First-principles data

- Fm-3m TiN(100) on Pbam PbZrO3(011), fit 2: r2SCAN+rVV10 shortest interfacial contact distance 1.88 Å, interface dipole -0.750 eV